- α-quartz SiO2 (P3221), vanadium (V, which isn't a vacancy) on Si's site, charge -1, spin 1, about C2 symmetry: r²SCAN on HSE06 geometries total spin population on the O atoms 0.18 electrons, total spin population on the Si atoms 0.02 electrons, total spin population on the V atoms 1.80 electrons